formula, case, theory, remark, core-level O 1s binding-energy shift (relative to its element's mean in the defect-free film) [eV]
non-crystalline InGaZnO4 formed by cooling at 270 kelvin per picosecond, "O atom (of a hydroxyl; neighbours Ga at 2.00 Å (which has 4 O), Zn at 2.04 Å (4 O), Zn at 2.10 Å (4 O); H at 0.983 Å; 0.98 Å from the defect) at interstitial H (charge +1; as a hydroxyl; nearest metals Ga at 2.4 Å, Zn at 2.4 Å, Zn at 2.6 Å, Zn at 2.9 Å and Zn at 3.2 Å)", HSE06 ΔSCF on r²SCAN geometries, "a learned potential made the glass; without the cell's charged background, about 0.2 eV higher per unit of positive charge", 2.03